Calculated properties

O8 Si3 Ti1 (P-6m2, #187), P-6m2-ordered, unlike-pair fraction 50% by rigid-ion Morse (force field) -> E − E(P3m1 order, 50% unlike pairs) -0.048 meV per atom